Simulation summary

When WZ Zn₀.₆₇Mg₀.₃₃O(0001) between (0001)-oriented ruthenium plates with no voltage across them (8 cation planes thick, ordered alloy with zigzag chains of the rarer cation, hcp Ru strained to fit the film, abrupt single-domain model, at the interface that the polarization points toward) is calculated with r²SCAN+rVV10 (remark: not checked against measurements), the Zn(film)–Ru(electrode) contacts per unit interface area is 15.9 per nm², the minimum d(Zn–Ru) across the interface (film Zn, electrode Ru) is 2.62 Å, the mean separation of film Zn and electrode Ru atoms in contact across the interface is 2.80 Å, the Mg(film)–Ru(electrode) contacts per unit interface area is 7.3 per nm², the minimum d(Mg–Ru) across the interface (film Mg, electrode Ru) is 2.84 Å and the mean separation of film Mg and electrode Ru atoms in contact across the interface is 3.02 Å.